Relaxed structures from a DFT study of the reaction Si-CH3 + H2S → Si-SH + CH4 of one molecule with one Si-CH3 bond in organosilicate glass (SiCOH) with one methyl group to three Si (modelled as Si30C10O55H30)

They can include metastable forms, forms that only their symmetry keeps from distorting, and reference structures, such as a clean host or a free molecule. Many lattices were held, and may come from another functional. Learned potentials proposed many of the starting structures, and made any amorphous part.

A cell of the film with the gas or its products, at a minimum along the reaction's path (10 C, 32 H, 55 O, 1 S and 30 Si atoms), relaxed in r2SCAN+rVV10:
128
Lattice="12.0529 -0.1665 0.149 -0.1665 11.8521 0.194 0.1479 0.1981 12.4905" pbc="T T T"
O 10.405 -0.003 0.38
O 3.927 9.15 0.699
C 8.338 9.441 0.677
H 9.422 9.542 0.739
O 4.344 0.994 0.862
Si 8.718 5.291 0.907
Si 2.777 1.369 1.008
H 7.896 10.336 1.117
O 5.649 7.217 1.226
O 6.786 1.918 1.324
H 8.033 8.59 1.292
H 10.185 7.215 1.357
H 1.345 3.441 1.458
O 9.436 2.052 1.667
H 2.723 6.402 1.718
Si 10.205 0.644 1.846
Si 5.588 0.991 1.877
S 2.612 3.291 1.885
O 7.967 4.211 1.872
Si 4.453 8.129 1.855
O 2.015 0.28 1.964
C 9.653 6.468 1.954
Si 8 2.633 2.134
O 5.974 11.337 2.297
H 10.394 5.892 2.519
C 3.097 7.073 2.498
O 11.614 0.906 2.6
H 9.015 6.988 2.675
H 2.267 7.692 2.851
O 9.127 11.473 2.88
Si 0.831 0.266 3.079
O 5.092 8.98 3.096
O 5.045 1.549 3.308
H 3.445 6.454 3.33
H 11.721 7.546 3.408
Si 5.834 10.319 3.561
O 0.193 10.602 3.597
O 7.826 2.304 3.693
O 7.327 9.992 4.109
Si 8.697 10.839 4.302
O 1.315 0.956 4.445
C 11.766 7.748 4.48
H 0.708 7.63 4.69
O 4.998 11.098 4.727
Si 5.043 0.858 4.785
Si 11.449 9.517 4.839
O 9.85 9.845 4.805
H 11.028 7.108 4.976
O 8.645 0.226 5.136
Si 7.857 1.647 5.157
H 1.897 3.82 5.449
O 3.716 1.27 5.555
O 6.326 1.392 5.624
H 6.396 7.834 5.589
Si 2.115 1.402 5.785
O 8.613 2.704 6.09
H 6.988 6.234 6.062
H 5.25 6.58 6.094
C 1.635 3.111 6.239
C 6.241 7.004 6.285
O 11.956 9.888 6.335
H 0.553 3.166 6.403
O 1.78 0.386 7.001
H 0.025 6.741 7.064
H 2.134 3.415 7.164
O 9.808 4.576 7.501
Si 9.029 3.162 7.569
Si 11.42 10.071 7.846
H 0.815 5.383 7.884
C 0.11 6.208 8.016
Si 6.404 7.561 8.027
O 10.576 11.44 7.979
O 3.242 10.304 8.123
O 9.997 2.028 8.22
H 3.92 4.79 8.176
O 7.832 8.334 8.224
O 10.47 8.828 8.223
O 8.204 0.064 8.397
O 5.206 8.595 8.403
Si 1.981 11.269 8.419
O 7.687 3.287 8.457
Si 9.746 0.487 8.654
Si 10.524 5.423 8.714
H 0.528 6.907 8.748
O 0.67 10.324 8.666
O 5.55 11.193 8.919
O 6.345 6.281 9.038
Si 9.223 8.191 9.035
Si 4.548 9.928 9.015
H 3.177 6.091 9.12
C 3.743 5.156 9.193
O 9.555 6.624 9.216
O 2.501 0.308 9.546
H 3.131 4.418 9.718
Si 6.828 11.802 9.682
Si 7.219 2.948 9.973
O 10.649 4.396 9.956
Si 5.369 5.406 10.007
O 6.677 1.429 10.066
O 9.962 0.338 10.254
O 6.046 3.968 10.349
O 9.097 8.96 10.452
O 4.13 9.689 10.554
H 1.04 5.477 10.673
H 1.494 8.161 10.68
O 0.326 0.343 10.895
O 7.244 10.834 10.898
O 8.501 3.117 10.953
Si 1.916 0.28 11.057
Si 10.003 3.664 11.23
H 1.14 3.811 11.297
Si 10.961 0.799 11.43
O 5.248 6.179 11.444
H 2.705 7.116 11.445
O 6.712 8.329 11.379
Si 7.893 9.453 11.447
C 1.257 4.865 11.548
O 10.977 2.41 11.556
C 2.1 8.014 11.583
Si 3.17 9.476 11.844
H 2.277 5.042 11.888
O 2.341 1.543 11.984
O 2.23 10.796 12.006
H 0.555 5.132 12.343
Si 6.372 7.015 12.258
H 1.414 7.84 12.418
O 9.938 4.703 12.459
O 7.737 6.17 12.453

A cell of the film after the reaction, with the volatile product taken out (9 C, 28 H, 55 O, 1 S and 30 Si atoms), relaxed in r2SCAN+rVV10:
123
Lattice="12.0529 -0.1665 0.149 -0.1665 11.8521 0.194 0.1479 0.1981 12.4905" pbc="T T T"
O 10.498 0.018 0.395
O 3.877 9.081 0.629
C 8.415 9.43 0.67
H 9.491 9.6 0.717
O 4.276 1.263 0.872
Si 2.675 1.469 0.863
Si 8.843 5.34 0.916
H 0.943 3.346 1.099
H 7.926 10.291 1.131
O 6.719 2.131 1.334
H 10.364 7.238 1.256
O 5.741 7.312 1.267
H 8.175 8.553 1.276
S 2.253 3.478 1.383
O 9.383 2.083 1.557
Si 10.194 0.714 1.821
H 2.868 6.324 1.82
Si 4.477 8.171 1.841
O 1.943 0.427 1.891
Si 5.517 1.205 1.884
O 8.088 4.311 1.932
C 9.857 6.508 1.895
Si 8.009 2.724 2.122
O 5.891 11.535 2.263
H 10.621 5.924 2.418
O 11.56 1.046 2.631
H 9.275 7.049 2.647
C 3.208 7.058 2.557
O 9.094 11.559 2.843
H 2.342 7.632 2.898
Si 0.801 0.397 3.05
O 5.034 9.144 3.024
O 5.001 1.735 3.333
H 11.845 7.663 3.311
H 3.614 6.508 3.412
Si 5.763 10.483 3.503
O 0.152 10.734 3.562
O 7.871 2.333 3.671
O 7.252 10.134 4.052
Si 8.659 10.908 4.253
O 1.364 1.07 4.395
C 11.819 7.852 4.385
H 0.754 7.785 4.648
O 9.793 9.86 4.693
O 4.921 11.24 4.68
Si 5.017 0.995 4.785
H 11.093 7.166 4.834
Si 11.405 9.597 4.758
O 8.662 0.27 5.131
Si 7.874 1.695 5.144
O 3.717 1.425 5.599
O 6.339 1.457 5.604
H 6.396 7.674 5.589
H 1.736 3.851 5.731
Si 2.104 1.421 5.798
O 8.617 2.755 6.083
H 6.995 6.085 6.098
H 5.258 6.426 6.132
C 6.249 6.859 6.306
O 11.853 9.959 6.27
C 1.504 3.035 6.423
H 0.417 3.002 6.562
O 1.811 0.261 6.888
H -0.004 6.75 7.015
H 1.959 3.256 7.393
Si 9.013 3.162 7.584
O 9.807 4.568 7.559
H 0.83 5.384 7.777
Si 11.392 10.04 7.81
C 0.134 6.208 7.955
Si 6.41 7.463 8.032
O 3.289 10.22 8.03
O 10.579 11.407 8.074
O 9.959 1.996 8.21
O 7.853 8.2 8.225
O 10.452 8.781 8.157
Si 2.002 11.15 8.313
O 5.263 8.564 8.351
O 7.662 3.273 8.463
H 3.709 4.515 8.569
O 0.695 10.204 8.558
O 8.011 11.866 8.618
Si 9.713 0.467 8.689
Si 10.583 5.412 8.735
H 0.59 6.898 8.671
Si 9.246 8.149 9.032
Si 4.544 9.843 8.994
O 5.511 11.143 9.036
O 6.276 6.22 9.079
H 3.176 6.057 9.261
O 9.632 6.604 9.298
O 2.494 0.174 9.451
C 3.667 5.106 9.491
Si 6.816 11.778 9.733
Si 7.254 2.939 9.999
O 10.783 4.386 9.969
O 6.706 1.42 10.101
Si 5.367 5.37 10.13
H 3.049 4.562 10.214
O 9.905 0.386 10.298
O 6.088 3.945 10.434
O 9.121 8.992 10.408
O 4.02 9.476 10.476
O 0.292 0.268 10.786
H 1.426 7.825 10.775
O 8.582 3.127 10.916
O 7.265 10.84 10.958
Si 1.716 11.984 11.142
Si 10.085 3.661 11.224
Si 10.99 0.796 11.416
O 6.764 8.328 11.375
Si 7.942 9.454 11.448
O 11.063 2.408 11.557
O 5.331 6.163 11.559
H 2.638 6.882 11.67
C 2.038 7.797 11.684
O 2.367 1.392 11.831
Si 3.086 9.305 11.791
O 2.118 10.615 11.888
Si 6.454 7.047 12.313
O 10.007 4.706 12.447
O 7.84 6.237 12.505
H 1.355 7.742 12.539

A cell of the film after the reaction, with the volatile product taken out (9 C, 28 H, 55 O, 1 S and 30 Si atoms), relaxed in r2SCAN+rVV10:
123
Lattice="12.0529 -0.1665 0.149 -0.1665 11.8521 0.194 0.1479 0.1981 12.4905" pbc="T T T"
H 1.203 7.642 0.141
O 10.485 0.085 0.479
O 3.889 9.161 0.714
C 8.413 9.496 0.755
H 9.489 9.668 0.8
O 4.276 1.282 0.953
Si 2.681 1.524 0.962
Si 8.825 5.403 1.003
H 7.922 10.352 1.222
H 0.983 3.413 1.325
O 5.735 7.374 1.349
O 6.713 2.171 1.418
H 10.348 7.293 1.397
H 8.177 8.614 1.356
S 2.309 3.528 1.535
O 9.377 2.147 1.65
Si 10.186 0.775 1.908
H 2.838 6.415 1.87
Si 4.473 8.237 1.923
O 1.937 0.48 1.978
Si 5.516 1.24 1.969
O 8.057 4.366 2
C 9.82 6.56 2.014
Si 7.995 2.78 2.204
O 5.898 11.575 2.356
H 10.566 5.968 2.556
C 3.187 7.132 2.619
O 11.555 1.103 2.716
H 9.218 7.096 2.754
O 9.091 11.616 2.931
H 2.329 7.715 2.965
Si 0.796 0.454 3.137
O 5.036 9.191 3.12
O 4.994 1.774 3.415
H 11.813 7.711 3.412
H 3.579 6.563 3.468
Si 5.768 10.527 3.599
O 0.15 10.791 3.652
O 7.859 2.401 3.757
O 7.257 10.184 4.147
Si 8.659 10.969 4.344
O 1.356 1.131 4.481
C 11.81 7.91 4.485
H 0.752 7.843 4.73
O 9.796 9.929 4.793
O 4.926 11.286 4.775
Si 5.014 1.042 4.871
Si 11.406 9.658 4.854
H 11.091 7.231 4.955
O 8.656 0.337 5.215
Si 7.866 1.76 5.228
O 3.712 1.469 5.683
O 6.332 1.517 5.689
H 6.406 7.752 5.668
H 1.749 3.921 5.764
Si 2.099 1.492 5.88
O 8.61 2.819 6.168
H 7.016 6.169 6.182
H 5.276 6.496 6.204
C 6.261 6.937 6.384
O 11.863 10.021 6.363
C 1.522 3.124 6.479
H 0.439 3.104 6.639
O 1.79 0.353 6.988
H -0.004 6.828 7.113
H 1.997 3.363 7.436
O 9.806 4.636 7.638
Si 9.012 3.231 7.667
H 0.823 5.454 7.868
Si 11.392 10.112 7.9
C 0.128 6.278 8.05
Si 6.406 7.545 8.111
O 3.28 10.31 8.119
O 10.571 11.476 8.149
O 10.453 8.853 8.248
O 9.96 2.067 8.293
O 7.846 8.287 8.309
O 5.251 8.643 8.419
Si 1.993 11.239 8.408
O 8.174 0.09 8.508
O 7.663 3.345 8.548
H 3.701 4.611 8.639
O 0.689 10.288 8.656
Si 9.711 0.538 8.771
Si 10.573 5.483 8.818
H 0.584 6.961 8.773
Si 9.24 8.223 9.116
Si 4.538 9.921 9.075
O 5.51 11.217 9.12
O 6.274 6.303 9.158
H 3.182 6.157 9.332
O 9.617 6.675 9.372
O 2.489 0.265 9.544
C 3.661 5.2 9.562
Si 6.814 11.852 9.819
Si 7.246 3.013 10.082
O 10.766 4.46 10.056
O 6.701 1.494 10.186
Si 5.362 5.449 10.204
H 3.034 4.661 10.28
O 9.905 0.452 10.379
O 6.076 4.019 10.504
O 9.116 9.062 10.494
O 4.019 9.548 10.557
O 0.29 0.342 10.882
H 1.421 7.923 10.868
Si 1.882 0.22 11.042
O 8.568 3.204 11.008
O 7.264 10.914 11.044
Si 10.073 3.733 11.313
Si 10.983 0.867 11.503
O 6.756 8.403 11.46
Si 7.938 9.526 11.533
O 11.048 2.477 11.642
O 5.327 6.235 11.637
H 2.627 6.97 11.759
C 2.033 7.889 11.776
O 2.353 1.484 11.929
Si 3.093 9.391 11.879
O 2.134 10.707 11.98
Si 6.449 7.119 12.393
O 10 4.777 12.539
O 7.837 6.311 12.582

A cell of the film after the gas was taken out (10 C, 30 H, 55 O and 30 Si atoms), relaxed in r2SCAN+rVV10:
125
Lattice="12.0529 -0.1665 0.149 -0.1665 11.8521 0.194 0.1479 0.1981 12.4905" pbc="T T T"
O 10.476 0.055 0.231
O 3.908 9.119 0.506
C 8.436 9.452 0.502
H 9.514 9.619 0.54
H 3.009 3.946 0.558
O 4.308 1.139 0.673
Si 2.729 1.529 0.735
Si 8.818 5.355 0.753
H 7.952 10.306 0.979
O 5.758 7.324 1.105
H 8.201 8.566 1.097
O 6.734 2.068 1.16
C 2.462 3.278 1.232
H 1.4 3.541 1.188
H 10.33 7.239 1.195
O 9.392 2.115 1.418
H 2.876 6.335 1.625
Si 10.192 0.737 1.666
Si 5.535 1.13 1.7
O 8.016 4.308 1.712
Si 4.499 8.177 1.696
O 1.969 0.5 1.768
C 9.794 6.5 1.798
Si 7.991 2.725 1.948
O 5.935 11.476 2.121
H 2.823 3.457 2.251
H 10.533 5.906 2.346
C 3.22 7.05 2.378
O 11.558 1.051 2.479
H 9.179 7.03 2.531
H 2.355 7.618 2.732
O 9.09 11.575 2.684
Si 0.813 0.431 2.901
O 5.064 9.105 2.913
O 4.998 1.68 3.139
H 3.623 6.481 3.223
H 11.816 7.683 3.163
Si 5.801 10.447 3.377
O 0.201 10.757 3.419
O 7.853 2.379 3.508
O 7.293 10.113 3.926
Si 8.679 10.933 4.106
C 11.822 7.878 4.237
O 1.33 1.128 4.259
H 0.762 7.795 4.477
O 4.958 11.216 4.545
Si 5.024 0.976 4.609
Si 11.445 9.631 4.615
O 9.837 9.921 4.562
H 11.095 7.209 4.707
O 8.655 0.308 4.963
Si 7.864 1.73 4.976
O 3.716 1.408 5.408
O 6.328 1.484 5.43
H 6.356 7.746 5.426
Si 2.11 1.456 5.646
H 1.83 3.902 5.57
O 8.604 2.787 5.924
H 6.963 6.155 5.918
H 5.227 6.498 5.981
C 6.221 6.929 6.141
O 11.908 9.975 6.128
C 1.575 3.096 6.266
H 0.49 3.104 6.415
O 1.806 0.324 6.761
H 0.024 6.806 6.887
H 2.047 3.307 7.231
Si 9.027 3.201 7.416
O 9.829 4.603 7.376
H 0.836 5.421 7.638
Si 11.411 10.082 7.656
C 0.143 6.246 7.819
Si 6.407 7.526 7.867
O 3.284 10.283 7.909
O 10.582 11.447 7.879
O 9.977 2.038 8.038
O 7.853 8.264 8.041
O 10.465 8.825 7.996
O 5.255 8.615 8.21
Si 2.001 11.219 8.192
O 8.193 0.064 8.264
O 7.689 3.327 8.311
H 3.729 4.621 8.356
O 0.693 10.273 8.436
Si 9.733 0.508 8.516
Si 10.58 5.451 8.566
H 0.593 6.92 8.554
O 6.296 6.277 8.91
Si 9.245 8.194 8.853
Si 4.551 9.903 8.855
O 5.529 11.194 8.872
H 3.193 6.138 9.098
O 9.616 6.644 9.104
O 2.502 0.254 9.32
C 3.681 5.178 9.299
Si 6.833 11.826 9.573
Si 7.262 2.986 9.841
O 10.76 4.431 9.808
O 6.714 1.467 9.937
H 3.053 4.608 9.992
Si 5.38 5.423 9.951
O 9.943 0.414 10.12
O 9.118 9.027 10.235
O 6.086 3.99 10.255
O 4.052 9.553 10.349
H 1.4 8.006 10.637
O 0.319 0.311 10.672
Si 1.914 0.233 10.83
O 8.575 3.17 10.778
O 7.282 10.889 10.8
Si 10.083 3.701 11.072
O 6.761 8.378 11.215
Si 11.001 0.835 11.261
Si 7.95 9.495 11.283
O 11.061 2.447 11.391
O 5.335 6.204 11.387
H 2.606 6.998 11.465
C 2.027 7.925 11.532
O 2.363 1.515 11.698
Si 3.12 9.401 11.667
O 2.196 10.737 11.785
Si 6.463 7.086 12.141
O 10.013 4.744 12.297
O 7.853 6.28 12.314
H 1.361 7.852 12.398

A cell of the film with the gas or its products, at a minimum along the reaction's path (10 C, 32 H, 55 O, 1 S and 30 Si atoms), relaxed in r2SCAN+rVV10:
128
Lattice="11.9381 -0.1924 -0.2767 -0.1928 12.2302 -0.2485 -0.2786 -0.251 11.684" pbc="T T T"
Si 3.577 7.599 -0.12
C 9.14 9.656 -0.143
O 3.032 9.121 0.003
O 5.825 3.03 0.105
O 1.307 11.067 0.07
O 3.377 4.078 0.158
O 0.789 4.499 0.209
O 2.42 6.542 0.255
Si 7.435 10.148 0.312
H 0.144 1.503 0.355
Si 4.261 2.744 0.418
H 9.772 9.682 0.747
Si 2.215 5.017 0.795
O 10.342 5.023 0.783
O 4.835 7.335 0.841
O 7.745 4.639 0.912
O 7.412 11.579 1.11
C 0.611 1.355 1.332
O 6.811 9.041 1.328
H 1.499 1.989 1.379
Si 0.877 11.842 1.42
H 9.463 2.129 1.747
H 11.737 7.624 1.674
H 11.856 1.516 1.825
Si 9.127 4.573 1.765
O 11.582 10.802 1.797
O 4.154 2.417 2.026
Si 5.792 7.966 1.958
H 1.439 8.373 2.334
C 9.451 2.922 2.503
O 2.077 11.811 2.549
Si 6.674 12.046 2.46
O 6.492 1.377 2.627
C 2.226 4.964 2.635
O 6.623 6.773 2.628
C 0.42 8.276 2.728
O 5.288 11.222 2.695
H 10.419 2.919 3.017
H 2.086 3.94 2.995
H 3.178 5.333 3.033
H 1.424 5.585 3.046
O 8.983 5.673 2.966
Si 11.683 9.703 2.994
O 4.863 8.652 3.097
Si 5.26 2.261 3.185
H 8.685 2.659 3.239
O 10.173 9.543 3.544
O 5.882 3.691 3.627
H 0.462 7.599 3.589
Si 7.776 6.461 3.701
Si 4.864 10.101 3.795
O 7.624 11.793 3.753
Si 2.11 11.356 4.109
O 8.336 7.821 4.343
O 3.395 10.407 4.367
O 0.735 10.55 4.422
O 4.61 1.593 4.511
Si 9.402 8.929 4.813
O 7.119 5.601 4.906
O 5.977 10.142 4.984
Si 6.265 4.253 5.096
Si 7.328 11.044 5.156
H 10.19 5.181 5.266
O 2.429 0.406 5.356
O 8.59 10.123 5.539
H 11.482 11.719 5.655
Si 3.737 1.238 5.826
O 10.488 8.305 5.813
O 7.201 3.144 5.867
O 4.879 4.55 5.896
C 10.133 5.487 6.315
S 10.897 0.471 6.39
O 0.71 7.04 6.534
O 7.265 -0.131 6.596
H -0.033 1.549 6.599
O 3.284 2.581 6.611
H 9.078 5.599 6.584
Si 11.055 7.039 6.641
O 4.632 0.318 6.811
H 10.542 4.672 6.926
O 2.402 5.022 6.921
Si 3.732 4.097 6.96
H 7.443 8.962 7.351
Si 7.408 3.004 7.477
Si 1.879 6.453 7.491
O 3.172 7.439 7.534
Si 6.059 0.329 7.579
O 6.386 1.854 8.019
O 6.997 4.462 8.04
O 8.887 2.684 8.055
O 10.959 7.446 8.219
H 8.507 9.992 8.316
O 4.393 4.246 8.443
O 5.601 6.614 8.356
C 7.65 9.315 8.364
H 2.207 9.628 8.41
Si 4.354 7.618 8.632
O 4.852 9.139 8.624
O 5.813 11.575 8.602
Si 5.745 5.077 8.845
H 7.943 8.436 8.948
H 1.206 10.997 8.89
O 1.221 6.35 8.986
Si 6.126 10.046 9.086
C 2.044 10.36 9.204
H 2.934 10.989 9.264
H 8.706 0.103 9.615
H 10.452 0.383 9.565
Si 9.161 2.479 9.675
Si -0.014 7.16 9.71
C 9.517 0.714 10.027
H 3.673 1.33 10.007
O 3.767 7.132 10.045
O 10.363 3.46 10.15
O 6.065 4.946 10.42
O 11.106 5.983 10.406
O 7.799 2.916 10.454
O 0.448 8.457 10.549
O 6.174 10.051 10.709
Si 1.574 9.615 10.819
H 9.314 10.071 10.801
H 9.559 0.528 11.105
H 2.386 0.861 11.125
C 3.451 1.088 11.053
H 8.88 8.387 11.139
Si 10.99 4.56 11.16
H 4.018 0.187 11.314
Si 6.724 3.757 11.319

A cell of the film with the gas or its products, at a minimum along the reaction's path (10 C, 32 H, 55 O, 1 S and 30 Si atoms), relaxed in r2SCAN+rVV10:
128
Lattice="11.9381 -0.1924 -0.2767 -0.1928 12.2302 -0.2485 -0.2786 -0.251 11.684" pbc="T T T"
O 5.67 3.042 -0.156
C 4.318 11.792 -0.16
C 9.112 9.484 -0.117
O 1.057 11.042 -0.069
H 5.379 0.221 0.03
O 0.745 4.464 -0.018
O 2.135 6.67 0.15
H 0.039 1.543 0.243
Si 4.089 2.95 0.204
Si 7.427 10.123 0.21
H 4.605 10.829 0.246
O 3.41 4.426 0.279
O 10.277 4.885 0.618
H 3.753 -0.005 0.737
O 7.662 4.528 0.743
Si 2.03 5.148 0.727
O 4.549 7.422 0.796
H 9.592 9.178 0.815
O 6.602 9.046 1.106
O 7.407 11.523 1.062
C 0.529 1.383 1.207
H 1.444 1.979 1.222
Si 0.724 11.855 1.299
H 11.696 7.703 1.445
Si 9.039 4.51 1.605
H 11.813 1.577 1.719
H 9.373 2.071 1.725
O 11.41 10.879 1.707
O 4.038 2.378 1.751
Si 5.64 7.98 1.823
H 1.371 8.499 2.138
O 6.374 1.353 2.445
C 9.34 2.901 2.44
O 6.517 6.757 2.38
O 1.947 11.768 2.402
Si 6.602 12.038 2.359
C 0.354 8.352 2.519
C 1.82 5.074 2.553
O 5.231 11.204 2.629
O 8.885 5.68 2.738
Si 5.115 2.24 2.947
H 1.924 4.037 2.894
H 0.834 5.433 2.862
Si 11.565 9.731 2.856
H 10.292 2.923 2.982
H 2.581 5.673 3.066
O 4.842 8.641 3.069
H 8.549 2.679 3.163
O 5.724 3.671 3.416
H 0.423 7.646 3.355
O 10.06 9.498 3.385
Si 7.659 6.447 3.47
Si 4.785 10.104 3.734
O 7.528 11.849 3.681
Si 1.994 11.34 3.979
O 8.192 7.811 4.138
O 3.286 10.395 4.234
O 4.427 1.599 4.265
O 0.615 10.546 4.296
Si 9.277 8.888 4.645
O 7.008 5.565 4.663
Si 6.127 4.237 4.88
O 5.873 10.187 4.942
H 10.191 5.149 4.987
Si 7.25 11.057 5.066
O 2.325 0.399 5.213
O 8.499 10.096 5.382
Si 3.637 1.25 5.634
O 10.35 8.23 5.637
O 7.051 3.126 5.671
O 4.763 4.575 5.705
C 10.099 5.401 6.048
H 9.034 5.473 6.292
O 3.216 2.592 6.442
O 0.627 7.046 6.404
O 7.243 -0.121 6.519
Si 10.953 6.973 6.452
O 4.595 0.34 6.571
H 10.517 4.572 6.63
Si 3.645 4.113 6.801
O 2.31 5.035 6.814
H 7.225 8.895 7.101
Si 7.292 3.012 7.283
Si 5.971 0.342 7.423
Si 1.792 6.475 7.38
O 3.095 7.44 7.442
O 8.776 2.677 7.848
O 6.919 4.489 7.827
O 6.276 1.874 7.865
O 10.786 7.346 8.036
H 8.367 9.899 8.013
C 7.485 9.259 8.097
O 5.517 6.649 8.242
O 4.336 4.263 8.273
H 0.488 10.384 8.367
O 5.676 11.569 8.428
Si 4.247 7.614 8.57
Si 5.687 5.099 8.671
H 7.764 8.379 8.688
O 4.723 9.141 8.68
S 1.781 10.375 8.741
O 1.108 6.387 8.869
Si 6.054 10.055 8.928
H 8.617 0.03 9.34
H 10.361 0.342 9.276
Si 9.059 2.423 9.459
Si -0.196 7.117 9.552
C 9.423 0.646 9.752
H 3.621 1.245 9.918
H 2.399 2.525 9.95
O 10.287 3.36 9.967
O 3.667 7.035 9.96
O 6.055 4.946 10.235
O 10.956 5.9 10.231
O 7.709 2.848 10.265
O 0.14 8.451 10.416
O 6.361 10.134 10.509
H 3.647 11.403 10.517
C 2.918 1.779 10.561
Si 1.27 9.599 10.652
H 9.49 0.433 10.824
H 2.176 1.056 10.905
H 8.774 8.353 10.916
Si 10.905 4.467 10.973
Si 6.641 3.712 11.12
H 9.483 9.968 11.082
Si 3.089 7.374 11.419
O 2.539 8.899 11.388

A cell of the film after the reaction, with the volatile product taken out (9 C, 28 H, 55 O, 1 S and 30 Si atoms), relaxed in r2SCAN+rVV10:
123
Lattice="11.9381 -0.1924 -0.2767 -0.1928 12.2302 -0.2485 -0.2786 -0.251 11.684" pbc="T T T"
C 9.012 9.679 -0.311
O 2.902 9.122 -0.214
O 5.679 3.034 -0.089
O 1.145 11.047 -0.081
O 3.232 4.074 -0.016
O 0.649 4.516 0.049
H 0.017 1.502 0.143
O 2.298 6.548 0.088
Si 4.12 2.74 0.24
Si 7.311 10.177 0.156
Si 2.082 5.022 0.628
O 10.184 5.027 0.587
H 9.656 9.714 0.57
O 4.715 7.367 0.661
O 7.591 4.628 0.757
O 7.298 11.605 0.959
C 0.478 1.371 1.125
H 1.372 1.998 1.159
O 6.689 9.067 1.172
Si 0.727 11.864 1.257
H 11.628 7.68 1.476
H 11.725 1.557 1.606
H 9.324 2.141 1.611
Si 8.984 4.587 1.591
O 11.423 10.847 1.642
Si 5.66 7.996 1.79
O 4.028 2.427 1.852
H 1.32 8.428 2.182
C 9.325 2.949 2.352
O 1.928 11.839 2.379
O 6.372 1.406 2.466
C 2.107 4.972 2.468
O 6.479 6.8 2.47
C 0.293 8.322 2.549
O 5.158 11.253 2.526
Si 6.741 -0.155 2.55
H 10.302 2.96 2.848
H 1.973 3.948 2.832
O 8.847 5.703 2.777
Si 11.541 9.739 2.834
H 3.066 5.339 2.853
H 1.313 5.594 2.891
O 4.716 8.686 2.914
Si 5.128 2.282 3.016
H 8.57 2.704 3.105
H 0.32 7.631 3.4
O 10.029 9.562 3.374
O 5.737 3.716 3.46
Si 7.643 6.481 3.53
Si 4.72 10.132 3.621
O 7.489 11.82 3.601
Si 1.962 11.388 3.946
O 8.205 7.836 4.181
O 3.251 10.44 4.188
O 4.479 1.61 4.339
O 0.589 10.585 4.257
Si 9.266 8.95 4.648
O 6.999 5.611 4.734
O 5.831 10.162 4.813
Si 6.126 4.275 4.928
Si 7.183 11.057 4.997
H 10.067 5.213 5.107
O 2.293 0.441 5.184
O 8.446 10.137 5.375
O 10.358 8.333 5.646
Si 3.604 1.262 5.657
O 7.053 3.155 5.698
O 4.746 4.591 5.73
C 10.012 5.518 6.157
O 7.128 -0.121 6.44
O 3.173 2.609 6.444
H 8.957 5.633 6.427
O 0.588 7.069 6.368
Si 10.934 7.072 6.474
O 4.498 0.332 6.635
Si 3.599 4.129 6.795
H 10.421 4.702 6.764
O 2.257 5.036 6.765
H 7.293 8.976 7.198
Si 7.266 3.016 7.308
Si 1.76 6.484 7.324
O 3.082 7.426 7.341
Si 5.914 0.344 7.416
O 6.242 1.871 7.855
O 8.745 2.683 7.882
O 6.873 4.477 7.872
O 10.836 7.491 8.052
O 5.504 6.646 8.195
C 7.506 9.332 8.209
H 8.364 10.006 8.154
O 4.267 4.286 8.275
O 5.674 11.594 8.441
Si 4.234 7.629 8.458
O 4.714 9.155 8.491
H 0.622 10.578 8.519
Si 5.626 5.104 8.677
O 1.104 6.405 8.825
H 7.799 8.454 8.794
S 1.921 10.33 8.779
Si 5.987 10.07 8.936
H 10.294 0.369 9.348
H 8.545 0.093 9.43
Si 9.019 2.472 9.5
Si -0.16 7.166 9.543
C 9.367 0.699 9.827
H 3.549 1.292 9.844
O 3.649 7.11 9.864
O 10.241 3.423 9.985
O 10.952 5.952 10.189
O 7.671 2.92 10.291
O 5.949 4.961 10.251
O 0.242 8.438 10.466
O 6.047 10.087 10.558
H 9.177 10.086 10.62
Si 1.381 9.58 10.69
H 9.437 0.5 10.902
H 2.238 0.866 10.943
C 3.308 1.076 10.891
Si 10.848 4.549 10.978
H 8.746 8.406 10.98
Si 6.586 3.76 11.148
H 3.849 0.165 11.169
Si 3.179 7.342 11.376
